Simulation summary

[r2SCAN on PBEsol geometries] orthorhombic NiSi in Pnma, cobalt atoms randomly occupying nickel lattice sites, Ni-site fraction 24%, overall site fraction 12.0/100: rough share of the projected density of states at the Fermi level (on Ni) = 55 %, rough share of the projected density of states at the Fermi level (on Si) = 15 %, rough share of the projected density of states at the Fermi level (on Co) = 30 %
[ωB97M-V/SMD//B3LYP-D4] the aqueous cleavage of the Si-N bond of SiF3-NHSiH3 (a cluster model of silicon nitride) by F⁻, 2 further explicit waters, etchant at 1 mol/L, an alternative to the lowest path found, associative path (remark: this method missed its lab check; ωB97M-V's Si-N barriers are far below those from measured etch rates): Gibbs energy barrier at 25 °C (largest rise from the reactants or any minimum reached first) = 34.2 kJ/mol
[DFT-HSE06] ZrSiO4 in I41/amd, Be migration by the interstitial mechanism, path: the lowest for long-range travel along one line, charge +2 (remark: not checked against measurements): lowest principal value of the saddle's elastic dipole less the ground state's orientation average (positive if it expands the crystal) = -3.1 eV, middle principal value of the saddle's elastic dipole less the ground state's orientation average (positive if it expands the crystal) = 1.0 eV, highest principal value of the saddle's elastic dipole less the ground state's orientation average (positive if it expands the crystal) = 4.0 eV
[rev-vdW-DF2//r2SCAN+rVV10] PdCl2 (bulk) in Pnnm, etch reaction PdCl2(s) + H(Me2amd)(g) → PdCl(Me2amd)(g) + HCl(g) (Me2amd = N,N'-dimethylacetamidinate) (remark: only r2SCAN+rVV10 has a lab check's verdict): overall reaction energy per atom removed = 2.01 eV
[rev-vdW-DF2 with HSE06 band edges] tetragonal ordered Mg0.5Zn0.5Se in P-4m2, Ag interstitial (Ag_i), ordered structure, atoms exchanged with the bulk elements (remark: a lower state may be missing; not checked against measurements): formation energy with Fermi level in mid gap = 1.32 eV, most stable charge with Fermi level in mid gap = 1 e
[PW6B95-D3(BJ)//ωB97X-D3(BJ)] gas-phase reaction Hf(MeCp)2(CH3)2 + Si(OH)(CH3)(OSiH3)2 → Hf(OSi(CH3)(OSiH3)2)(MeCp)2(CH3) + CH4, second reactant: a molecular model of a silanol beside a methyl; surface modeled: a low-k organosilicate (remark: not checked against measurements): activation enthalpy at 298 K (from separated reactants, singlet path) = -12.4 kJ/mol
[r2SCAN-D4/SMD//B3LYP-D4 with 12 explicit outer waters] aqueous-phase ligand exchange [Ag(C2H2N3)(H2O)] + C2H2N3⁻ ⇌ [Ag(C2H2N3)2]⁻ + H2O, ligand, in any protonation state: 1,2,4-triazole (remark: the same calculation in ωB97M-V/SMD missed its lab check; the method's mean absolute error on like measurements is 2.9 log units): log10 of the binding constant at 25 °C = 6.2
[DFT-HSE06] monoclinic HfO2 in P21/c, Nb on Hf's site next to Si on Hf's site, in its lowest form at each charge (remark: the supercell may bias an open shell's anisotropy; not checked against measurements): transition level above the valence band top at a hydrostatic volume change of -1.5% (+1/0) = 4.133 eV, transition level above the valence band top at a hydrostatic volume change of +1.5% (+1/0) = 3.998 eV, transition level above the valence band top at -2% biaxial strain in the (001) plane (+1/0) = 4.216 eV, transition level above the valence band top at +2% biaxial strain in the (001) plane (+1/0) = 3.981 eV, transition level above the valence band top at -1% strain under uniaxial stress along [100] (+1/0) = 4.124 eV, transition level above the valence band top at +1% strain under uniaxial stress along [100] (+1/0) = 3.989 eV
[HISS] a regular Si-N bond near the interface of Si4O5N2 on Si(001), 0.9 Å into the Si from interface 1, total charge 0, reaction: Si-N + H2O → Si-OH + H-N (remark: one path at one site in one model; the bonds that change differ from those named; not checked against measurements): energy of the initial state relative to the neutral site alone and H2O in the gas = -0.25 eV, energy of the transition state relative to the neutral site alone and H2O in the gas = 3.73 eV, energy of the final state relative to the neutral site alone and H2O in the gas = 1.19 eV
[DD-r2SCAN + one-dimensional multiphonon theory with HSE06 coupling] α-Al2O3 in R-3c, Ag interstitial (Ag_i), total magnetic moment 1 μB for q = 0 and 0 μB for q = -1, metastable configuration at q = 0 (remark: one charge is never the lowest (negative U); such values missed their lab check badly, and real capture can be far faster): direct multiphonon capture cross-section at 300 K (electron capture at charge 0) = 9.6e-15 cm²
[LAK ΔSCF on r2SCAN geometries] amorphous In-Ga-Zn oxide (In:Ga:Zn = 5:1:3), In atom (with a share of the trapped electrons; neighbours O at 2.12, 2.15, 2.17 and 2.21 Å; nearest metal In at 2.91 Å; 3.73 Å from the defect) at an O vacancy holding one H (charge -1; as H on metal; the missing O was bonded to 2 In and 2 Zn; nearest metals Zn at 1.7 Å, Zn at 2.0 Å, In at 2.3 Å, In at 2.4 Å and Ga at 3.5 Å) (remark: not checked against measurements; a learned potential made the glass; it may ionize in a larger cell; metals trap two of the electrons, and in HSE06 such forms are almost never as stable as charge +1; without the cell's charged background, about 0.2 eV higher per unit of positive charge): core-level In 3d binding-energy shift (relative to its element's mean in the defect-free film) = -0.39 eV
[r2SCAN on r2SCAN+rVV10 geometries] bare Co(0001) surface, C atom (bonded to H and 2 N; C-N 1.32 to 1.34 Å) of intact adsorbed 1,2,4-triazole, coverage 1.19 × 10¹⁴ cm⁻² (remark: a charge-transfer final state, so the main line may lie higher): Bader charge of C (with the core hole, counting its charge) = -0.25 e, local spin moment of C (with the core hole) = -0.16 μB, adsorbate's gain of Bader electrons with the core hole (which overstates the charge transfer) = 0.81